DFT results

| crystal | space group | functional | result |
|---|---|---|---|
| ordered MoAs0.4P0.6 | #187 | HSE | calculated band-gap energy 0.0 eV |
| BaMg2As2 | #139 | sX-LDA | calculated band-gap energy 0.8 eV |
| WC-type ZrSe | #187 | r²SCAN | ρ 7.021 g/cc; mean NN distance 2.750 Å; a 3.579 Å; lattice constant c 3.628 Å; ⟨d⟩ from the Zr site to its 6 NNs 2.750 Å |
| CaPb2Br5Cl | Cm | SCAN+rVV10 | calculated band-gap energy 3.7 eV |